Computed values

Crystal & Space group & Case & experiment & Functional & Remark & Result \\
\hline
B4N3As & P3m1, trigonal & biaxially strained by +2.4% in the (0001) plane & - & PBEsol & - & resistivity from phonons at 300 K (in the basal plane) 44.89 μΩ cm; resistivity from phonons at 300 K (along c) 138.0 μΩ cm; electrons' mean free path at 300 K 4.487 nm \\
TiTaNb2Mo4 & R-3m & on the lattice of TiTaW2Mo4 & - & r2SCAN & - & resistivity from phonons at 300 K (in the basal plane) 11.16 μΩ cm; resistivity from phonons at 300 K (along c) 11.34 μΩ cm; electron-phonon coupling constant λ 0.541; electrons' mean free path at 300 K 6.816 nm \\
AlB2-type TiB2 & P6/mmm & - & resistivity = 9 μΩ cm (C32 hexagonal), resistivity = 6.5 μΩ cm (single crystal, along c, 293 K) & r2SCAN & - & resistivity from phonons at 300 K (in the basal plane) 6.274 μΩ cm; resistivity from phonons at 300 K (along c) 7.923 μΩ cm; electron-phonon coupling constant λ 0.119; electrons' mean free path at 300 K 37.12 nm \\
CuPdSc2 & P4/mmm, tetragonal & fixed Sc2PdAg cell & - & r2SCAN & doubtful & resistivity from phonons at 300 K (in the basal plane) 23.76 μΩ cm; resistivity from phonons at 300 K (along c) 27.66 μΩ cm; electron-phonon coupling constant λ 0.670; electrons' mean free path at 300 K 3.989 nm \\
Sn2Al3PtY3 & P-62m, hexagonal & fixed Y3CoAl3Sn2 cell & - & PBEsol & - & resistivity from phonons at 300 K (in the basal plane) 48.32 μΩ cm; resistivity from phonons at 300 K (along c) 73.29 μΩ cm; electron-phonon coupling constant λ 0.763; electrons' mean free path at 300 K 4.975 nm \\
WMo3Ti2C3 & P3m1, trigonal & - & - & r2SCAN & - & resistivity from phonons at 300 K (in the basal plane) 22.16 μΩ cm; resistivity from phonons at 300 K (along c) 27.90 μΩ cm; electron-phonon coupling constant λ 0.361; electrons' mean free path at 300 K 6.181 nm \\
SnNb4C2P & P-6m2, hexagonal & fixed Nb4GaC2P cell & - & PBEsol & - & resistivity from phonons at 300 K (in the basal plane) 14.34 μΩ cm; resistivity from phonons at 300 K (along c) 42.28 μΩ cm; electron-phonon coupling constant λ 0.401; electrons' mean free path at 300 K 7.252 nm \\
YCu2Ga3 & P6/mmm & - & - & r2SCAN & - & resistivity from phonons at 300 K (in the basal plane) 17.13 μΩ cm; resistivity from phonons at 300 K (along c) 15.32 μΩ cm; electron-phonon coupling constant λ 0.371; electrons' mean free path at 300 K 10.11 nm \\
NbTiCN & P-3m1, trigonal & fixed TiMoCN cell & - & PBEsol & - & resistivity from phonons at 300 K (in the basal plane) 35.15 μΩ cm; resistivity from phonons at 300 K (along c) 53.23 μΩ cm; electron-phonon coupling constant λ 0.401; electrons' mean free path at 300 K 4.644 nm \\
Zn2CuY3 & P-3m1, trigonal & fixed Y3AuZn2 cell & - & PBEsol & - & resistivity from phonons at 300 K (in the basal plane) 75.91 μΩ cm; resistivity from phonons at 300 K (along c) 104.6 μΩ cm; electron-phonon coupling constant λ 0.593; electrons' mean free path at 300 K 2.279 nm \\
PdMg3Ca2 & R-3m, rhombohedral & - & - & r2SCAN & - & resistivity from phonons at 300 K (in the basal plane) 13.67 μΩ cm; resistivity from phonons at 300 K (along c) 13.76 μΩ cm; electron-phonon coupling constant λ 0.277; electrons' mean free path at 300 K 11.06 nm \\
ZnZr & P4/nmm & - & - & PBEsol & - & resistivity from phonons at 300 K (in the basal plane) 26.12 μΩ cm; resistivity from phonons at 300 K (along c) 53.61 μΩ cm; electron-phonon coupling constant λ 0.611; electrons' mean free path at 300 K 4.457 nm \\